{"formula": "Hf0.5Zr0.5O2 (polar orthorhombic Pca2₁) doped with Mg on 6.25% of the cation sublattice and charge-balanced by vacancies on 3.12% of O sites", "case": "(001) film at +2% biaxial strain, one quasi-random Hf15Zr15Mg2O62 cell, lowest unconstrained path found for polarization reversal in 32 formula units", "xc": "r2SCAN+rVV10", "remark": "not checked against measurements", "polarization switching barrier [meV per formula unit]": 21.7}